Simulation summary

- thermal ALD of Mo on Mo(110) from Mo(PhMe)2, then NH3, then H2, doses: 10 Pa for 2 s then 100 Pa for 10 s then 100 Pa for 10 s, with 5 s purges: a mean-field microkinetic model on r2SCAN+rVV10//rev-vdW-DF2 (worse than guessing on published processes) (remark: this model missed its lab check; the model has no sink for the precursor's carbon, so any that stays limits growth; no growth of Mo, with solid MoC favoured; that may be false, as this functional puts deposition too far uphill; not yet steady) net Mo GPC at 200 °C 0.00 atoms/nm², net Mo GPC at 300 °C 0.00 atoms/nm², net Mo GPC at 400 °C 0.0073 atoms/nm²